{"formula": "AlHgInTe4", "sg": "I-4", "case": "temperature: 600, bands: hse06, carriers: holes, doping: 19", "xc": "AMSET without the carriers' screening of phonons (r2SCAN's bands fitted to HSE06's, with spin-orbit coupling)", "Seebeck coefficient with 10¹⁹ holes per cm³ at 600 K by AMSET [μV/K]": 250, "peak power factor with holes at 600 K by AMSET [μW/(cm K²)]": 6.5, "peak power factor with holes at 600 K by AMSET along the best axis [μW/(cm K²)]": 7.7, "ratio of the best axis's peak power factor with holes at 600 K by AMSET to the worst axis's at that doping": 1.2, "peak figure of merit with holes at 600 K for an assumed lattice": 0.21}
{"formula": "FeSi-type OsSi", "sg": "P213", "case": "temperature: 600, bands: hse06, carriers: holes, doping: 19", "xc": "AMSET without the carriers' screening of phonons (r2SCAN's bands fitted to HSE06's, without spin-orbit coupling)", "Seebeck coefficient with 10¹⁹ holes per cm³ at 600 K by AMSET [μV/K]": 491, "peak power factor with holes at 600 K by AMSET [μW/(cm K²)]": 63.9, "peak power factor with holes at 600 K by AMSET along the best axis [μW/(cm K²)]": 63.9, "ratio of the best axis's peak power factor with holes at 600 K by AMSET to the worst axis's at that doping": 1.0, "peak figure of merit with holes at 600 K for an assumed lattice": 1.76}
{"formula": "SSe5", "sg": "P2/c", "case": "temperature: 600, bands: hse06, carriers: holes, doping: 19", "xc": "AMSET without the carriers' screening of phonons (r2SCAN's bands fitted to HSE06's, with spin-orbit coupling)", "Seebeck coefficient with 10¹⁹ holes per cm³ at 600 K by AMSET [μV/K]": 429}
{"formula": "Ba2N2Zn", "sg": "I4/mmm", "case": "temperature: 600, bands: hse06, carriers: holes, doping: 19", "xc": "AMSET without the carriers' screening of phonons (r2SCAN's bands fitted to HSE06's, without spin-orbit coupling)", "Seebeck coefficient with 10¹⁹ holes per cm³ at 600 K by AMSET [μV/K]": 510, "peak power factor with holes at 600 K by AMSET [μW/(cm K²)]": 11.3, "peak power factor with holes at 600 K by AMSET along the best axis [μW/(cm K²)]": 15.8, "ratio of the best axis's peak power factor with holes at 600 K by AMSET to the worst axis's at that doping": 6.3, "peak figure of merit with holes at 600 K for an assumed lattice": 0.46}
{"formula": "AgAlAuGaTe4", "sg": "I-4", "case": "temperature: 600, bands: hse06, carriers: holes, doping: 19", "xc": "AMSET without the carriers' screening of phonons (r2SCAN's bands fitted to HSE06's, with spin-orbit coupling)", "Seebeck coefficient with 10¹⁹ holes per cm³ at 600 K by AMSET [μV/K]": 347, "peak power factor with holes at 600 K by AMSET [μW/(cm K²)]": 16.2, "peak power factor with holes at 600 K by AMSET along the best axis [μW/(cm K²)]": 16.4, "ratio of the best axis's peak power factor with holes at 600 K by AMSET to the worst axis's at that doping": 1.1, "peak figure of merit with holes at 600 K for an assumed lattice": 0.57}
{"formula": "chalcopyrite MgSb2Sn", "case": "temperature: 600, bands: hse06, carriers: holes, doping: 19", "xc": "AMSET without the carriers' screening of phonons (r2SCAN's bands fitted to HSE06's, with spin-orbit coupling)", "Seebeck coefficient with 10¹⁹ holes per cm³ at 600 K by AMSET [μV/K]": 339, "peak power factor with holes at 600 K by AMSET [μW/(cm K²)]": 27.0, "peak power factor with holes at 600 K by AMSET along the best axis [μW/(cm K²)]": 27.1, "ratio of the best axis's peak power factor with holes at 600 K by AMSET to the worst axis's at that doping": 1.0, "peak figure of merit with holes at 600 K for an assumed lattice": 0.92}
{"formula": "Cu2S", "sg": "P43212", "case": "temperature: 600, bands: hse06, carriers: holes, doping: 19", "xc": "AMSET without the carriers' screening of phonons (r2SCAN's bands fitted to HSE06's, with spin-orbit coupling)", "Seebeck coefficient with 10¹⁹ holes per cm³ at 600 K by AMSET [μV/K]": 570, "peak power factor with holes at 600 K by AMSET [μW/(cm K²)]": 37.4, "peak power factor with holes at 600 K by AMSET along the best axis [μW/(cm K²)]": 53.0, "ratio of the best axis's peak power factor with holes at 600 K by AMSET to the worst axis's at that doping": 6.6, "peak figure of merit with holes at 600 K for an assumed lattice": 1.20}
{"formula": "Bi2MgSr2", "sg": "Cmc21", "case": "temperature: 600, bands: hse06, carriers: holes, doping: 19", "xc": "AMSET without the carriers' screening of phonons (r2SCAN's bands fitted to HSE06's, with spin-orbit coupling)", "Seebeck coefficient with 10¹⁹ holes per cm³ at 600 K by AMSET [μV/K]": 317, "peak power factor with holes at 600 K by AMSET [μW/(cm K²)]": 8.7, "peak power factor with holes at 600 K by AMSET along the best axis [μW/(cm K²)]": 10.2, "ratio of the best axis's peak power factor with holes at 600 K by AMSET to the worst axis's at that doping": 1.3, "peak figure of merit with holes at 600 K for an assumed lattice": 0.38}
{"formula": "AgTe2Y", "sg": "P-421m", "case": "temperature: 600, bands: hse06, carriers: holes, doping: 19", "xc": "AMSET without the carriers' screening of phonons (r2SCAN's bands fitted to HSE06's, with spin-orbit coupling)", "Seebeck coefficient with 10¹⁹ holes per cm³ at 600 K by AMSET [μV/K]": 343, "peak power factor with holes at 600 K by AMSET [μW/(cm K²)]": 13.0, "peak power factor with holes at 600 K by AMSET along the best axis [μW/(cm K²)]": 13.2, "ratio of the best axis's peak power factor with holes at 600 K by AMSET to the worst axis's at that doping": 1.0, "peak figure of merit with holes at 600 K for an assumed lattice": 0.47}